Simulation summary

Q: What does r2SCAN meta-GGA give for KAg2RhF6 (R-3)?
A: The computed bandgap is 2.1 eV.

Q: What does r2SCAN meta-GGA give for Sc2CoGa (No. 123)?
A: The distance between the nearest scandium and cobalt atoms is 2.75 Å and the distance between the nearest scandium and gallium atoms is 2.89 Å.

Task: estimate the r2SCAN meta-GGA result for Cr2NiRu (No. 123).
Answer: electric field gradient V_zz at Cr -0.60 ×10²¹ V/m², quadrupole asymmetry parameter for chromium 0.20, magnitude of C_Q(Cr) 2.18 MHz, highest nuclear quadrupole resonance frequency of chromium 1.10 MHz, electric field gradient V_zz at Ni 0.69 ×10²¹ V/m² and quadrupole asymmetry parameter for nickel 0.00

Task: estimate the r2SCAN meta-GGA result for Y2BiO5 (No. 14).
Answer: mean atomic volume 14 Å³ per atom